Computed values

DFT-PBE predicts that TiMoN2 (P3m1) (+1.2% biaxial strain in the (0001) plane) has an atomic volume of 10.1 Å³ per atom.